Computed values

PET-OMat-S (machine-learned potential) predicts that the hexagonal Co1 Cu1 (10-10) surface [P63/mmc, hexagonal] (film thickness 8.5 Å) has a surface energy of 1.80 J/m².
DFT-r2SCAN gives the chalcopyrite silver selenogallate (110) surface [I-42d, tetragonal] (film thickness 4.2 Å) a surface energy of 0.31 J/m².
PET-MAD-S 1.6 (machine-learned potential) gives the (11-20) surface of Si3CGe2 [P3m1] (3.6 Å film) a surface energy of 0.64 J/m².
PET-MAD-S 1.6 (machine-learned potential) predicts that the δ′-dititanium nitride (110) surface (film thickness 5.8 Å) has a surface energy of 3.09 J/m².
DFT-r2SCAN predicts that the (001) surface of CrSi [P213] (11.4 Å film) (remark: doubtful: it includes the strain energy of another functional's geometry) has a surface energy of 2.28 J/m².
DFT-r2SCAN predicts that the hexagonal Ca1 Cu1 P1 (11-20) surface [P63/mmc, hexagonal] (film thickness 8.1 Å) (remark: doubtful: it includes the strain energy of another functional's geometry) has a surface energy of 1.18 J/m².
PBE+D3 predicts that the tetragonal ordered Ga0.5Al0.5Sb (100) surface [P-4m2, tetragonal] (film thickness 10.9 Å) (remark: doubtful: it includes the strain energy of another functional's geometry) has a surface energy of 0.67 J/m².
PET-OMat-S (machine-learned potential) predicts that the L10 NiFe (110) surface [P4/mmm, tetragonal] (film thickness 5.2 Å) has a surface energy of 2.49 J/m².